Simulation summary

r2SCAN meta-GGA gives orthorhombic Y$_2$Al$_3$ (space group Fdd2) (remark: metallic, and in good metals electrons carry most of the heat) a bulk/shear modulus ratio of 1.58, a longitudinal sound velocity of 5.98 km s⁻¹, a shear-wave speed c$_s$ of 3.50 km s⁻¹, a mean sound velocity v$_m$ of 3.88 km s⁻¹, a characteristic Debye temperature Θ of 409 K and a minimum lattice thermal conductivity κ$_{min}$ of 0.91 W/(m K).

HSE06 hybrid DFT gives MnF4 (space group I41md) a calculated E$_{gap}$ of 3.93 eV.

r2SCAN meta-GGA gives HfNb3S6 (space group P6322) a DOS(E$_F$) (with SOC) of 0.38 per eV per atom and a cohesive energy with SOC of 5.70 eV atom⁻¹.

r2SCAN with spin–orbit coupling predicts that RbPb3Cl7 (space group C2/m) has a spin-orbit-induced spin splitting in the valence band of 0.00 meV, a valence-band spin-splitting coefficient α of 0.00 eV Å, an energy separation of the spin-split conduction bands of 0.00 meV and a conduction-band spin-splitting coefficient α of 0.00 eV Å.

r2SCAN+rVV10 predicts that orthorhombic CeEuCuTeSe$_2$ (space group Cmcm) has a 4p orbital population per Se atom (occupied states) of 4.6 and a normalized first moment of the occupied Se 4p projected density of states about the VBM of -3.50 eV.

r2SCAN meta-GGA gives rhombohedral Pt$_2$AuIn$_4$ (space group R-3m) an average Bader charge of Pt of -1.15 e, an average Bader charge of Au of -0.66 e and an average Bader charge of In of 0.74 e.

HSE06 hybrid DFT predicts that monoclinic Rb$_3$U$_2$ZrSe$_6$ (space group C2/m) has a calculated E$_{gap}$ of 0.00 eV.

r2SCAN meta-GGA predicts that Pd2Cu2Au (space group C2/m) has an unscreened free-carrier plasma energy ħω_p of 5.49 eV, a smallest eigenvalue of the unscreened plasma frequency tensor of 5.26 eV, a −Re(ε)/Im(ε) at a wavelength of 633 nm of 0.50, a solar-weighted absorptance of an optically thick sample of 34 %, a luminous transmittance T$_{lum}$ for a 10 nm thin film of 28 % and a hyperbolic bandwidth of 0.00 eV.